We ran HSE06 on r2SCAN geometries on a Zn atom (bonded to 5 O; 3.56 Å from the defect) at interstitial H (charge -1; as a hydroxyl; nearest metals Zn at 2.5 Å, Zn at 2.5 Å, Ga at 2.7 Å, In at 2.9 Å and Ga at 3.0 Å) in amorphous InGaZnO4 (remark: such values missed their lab check; a learned potential made the glass; it may ionize in a larger cell; metals trap two of the electrons, and in HSE06 such forms are almost never as stable as charge +1) and found that its C_Q(⁶⁷Zn) is -13.4 MHz.